First-principles data

Compound & Symmetry & Method & Remark & Result & experiment \\
\hline
cubic spinel CdCr2O4 & - & revPBE+D3 & - & highest vibrational frequency at Γ including longitudinal-transverse optical splitting 662 cm^-1 & - \\
T′-Nd2CuO4 & I4/mmm & revPBE+D3 & the same as without the splitting, since it is a metal in revPBE+D3 & highest vibrational frequency at Γ including longitudinal-transverse optical splitting 506 cm^-1 & - \\
B1 KI & - & DFT (r2SCAN) & - & highest vibrational frequency at Γ including longitudinal-transverse optical splitting 137 cm^-1; LO phonon frequency at Γ 137 cm^-1 & zone-centre LO phonon = 139 cm⁻¹ (rock-salt, single crystal, from assignment of second-order Raman spectra) \\
orthorhombic PdSe2 & Pbca & optB86b-vdW & the same as without the splitting, since it is a metal in optB86b-vdW & highest vibrational frequency at Γ including longitudinal-transverse optical splitting 199 cm^-1 & - \\
ceria (CeO2) & - & DFT (PBEsol) & - & highest vibrational frequency at Γ including longitudinal-transverse optical splitting 531 cm^-1; LO phonon frequency at Γ 531 cm^-1 & zone-centre LO phonon = 585 cm⁻¹ (F1u mode) \\
cubic CdF2 & - & revPBE & - & highest vibrational frequency at Γ including longitudinal-transverse optical splitting 346 cm^-1; LO phonon frequency at Γ 346 cm^-1 & zone-centre LO phonon = 394 cm⁻¹ (fluorite, single crystal, infrared) \\
rock-salt SrS & - & HSE06+D3 & - & highest vibrational frequency at Γ including longitudinal-transverse optical splitting 302 cm^-1; LO phonon frequency at Γ 302 cm^-1 & zone-centre LO phonon = 282 cm⁻¹ \\
rutile MnF2 & - & DFT (PBEsol) & - & highest vibrational frequency at Γ including longitudinal-transverse optical splitting 469 cm^-1 & - \\
α-GaN & - & PBE0 & - & highest vibrational frequency at Γ including longitudinal-transverse optical splitting 755 cm^-1 & zone-centre LO phonon = 735 cm⁻¹ (wurtzite, 298 K) \\
2H-WSe2 & - & DFT (PBEsol) & - & highest vibrational frequency at Γ including longitudinal-transverse optical splitting 306 cm^-1 & - \\
cubic perovskite KMgF3 & - & DFT (r2SCAN) & - & highest vibrational frequency at Γ including longitudinal-transverse optical splitting 565 cm^-1 & - \\
molybdite (MoO3) & - & PBE+U & it relaxed far from the starting structure & highest vibrational frequency at Γ including longitudinal-transverse optical splitting 1025 cm^-1 & - \\
rhombohedral Sb2Te3 & R-3m & RPBE & it relaxed far from the starting structure & highest vibrational frequency at Γ including longitudinal-transverse optical splitting 163 cm^-1 & - \\
rock-salt MgS & - & B3LYP & - & highest vibrational frequency at Γ including longitudinal-transverse optical splitting 396 cm^-1; LO phonon frequency at Γ 396 cm^-1 & zone-centre LO phonon = 430 cm⁻¹ (NaCl type) \\
NiO & Fm-3m & DFT (PBEsol) & - & highest vibrational frequency at Γ including longitudinal-transverse optical splitting 426 cm^-1; LO phonon frequency at Γ 426 cm^-1 & zone-centre LO phonon = 560 cm⁻¹ (NaCl-type, 298 K, black NiO, cation deficient, infrared) \\
LiH & Fm-3m & revPBE+D3 & - & highest vibrational frequency at Γ including longitudinal-transverse optical splitting 1209 cm^-1; LO phonon frequency at Γ 1209 cm^-1 & zone-centre LO phonon = 1120 cm⁻¹ (natural Li, infrared reflectivity) \\